formula	symmetry	theory	net magnetic moment [μB/atom]
cubic ZrOsSb	F4̄3m	GGA-PBE	0.00